DFT results

Ta₃Co₁₆ [P6₃/m, No. 176] was studied in DFT-r2SCAN, where its density equals 11.13 g/cm³, its energy above competing phases equals 47 meV/atom, its cohesive energy equals 5.25 eV/atom and its states at Fermi level equals 0.78 per eV per atom.